First-principles data

Formula & Symmetry & System & Functional & Remark & Result \\
\hline
trigonal Ga$_{6}$In$_{2}$Se$_{5}$S$_{3}$ & P3m1 & +0.8% uniaxial strain along [11-20] & PBE+D3(BJ) & - & effective mass of electrons 0.13 m_e \\
rhombohedral Nb$_{2}$LiKO$_{6}$ & R3 & - & MACE-MPA-0 (machine-learned potential) & - & lowest optical phonon frequency at Γ (imaginary shown as negative) 131.7 cm⁻¹ \\
ZrTaCSi & R3m & at 8 GPa & PBE & - & density of states within about 0.2 eV of the Fermi energy 0.622 states/eV per atom; mean Fermi speed 4.194 10⁵ m/s \\
cubic AlAgK$_{2}$Cl$_{6}$ & Fm$\bar{3}$m & +0.8% biaxial strain in the (001) plane & PBE & - & effective mass of electrons 0.32 m_e \\
trigonal ZrSiC$_{2}$ & P3m1 & +1.6% biaxial strain in the (0001) plane & r2SCAN & - & effective mass of electrons 0.78 m_e \\
Rb2PbPBr & Cmmm & - & LDA & without LO-TO splitting & maximum zone-center phonon frequency (no LO-TO splitting) 250 cm⁻¹ \\
orthorhombic WHfSiGe & Pmmm & - & MACE-MPA-0 (machine-learned potential) & - & Voigt–Reuss–Hill shear modulus 59.61 GPa; VRH Young's modulus 161.3 GPa; frequency of the highest optical mode at Γ in the computed cell 300.1 cm⁻¹; isotropic Poisson ratio (VRH) 0.353; longitudinal acoustic velocity (polycrystalline average) 4.734 km/s; speed of sound (shear waves, polycrystal) 2.256 km/s \\
Th2SbN2 & I4/mmm & -1% biaxial strain in the (001) plane & PBEsol & without LO-TO splitting & maximum zone-center phonon frequency (no LO-TO splitting) 569 cm⁻¹ \\